Computed values

DFT-LDA gives Ag3Cu3N2 (P-4m2, No. 115) (ε_[110] = +1.5%, uniaxial) a mean electron mass of 0.62 m_e.